DFT results

MACE-MPA-0 (machine-learned potential) run on orthorhombic ReCd2C2 (space group No. 44) finished: volume = 18.6 Å3/atom
PBE+D3(BJ) run on trigonal ordered GeS0.2Se1.8 (space group No. 156) finished: volume = 22.0 Å3/atom
LDA+SOC run on trigonal ZrHfS2Se2 (space group No. 156), under biaxial strain of +1.2% in the (0001) plane finished: volume = 22.6 Å3/atom
SevenNet-0 (machine-learned potential) run on orthorhombic Ni7Co2Fe2Mn (space group No. 38) finished: volume = 11.0 Å3/atom